Computed values

Calculations on BiSbS2Te [P2/m] with PET-OMAD-S+D3(BJ) (machine-learned potential) (remark: doubtful: the cell and its end members may not have kept one structure) yield an E_mix (ref. Bi2S2Te and Sb2S2Te, both R-3m) of -1.407 meV atom⁻¹. Calculations on BiSb3S4Te2 [Pm, monoclinic] with rVV10 (remark: doubtful: the cell and its end members may not have kept one structure) yield an E_mix (ref. Bi2S2Te and Sb2S2Te, both R-3m) of -5.649 meV atom⁻¹.